rubidium sodium silver selenide (Rb2NaAgSe2) [Ibam]; r2SCAN+SOC; r2SCAN gap with the coupling 1.65 eV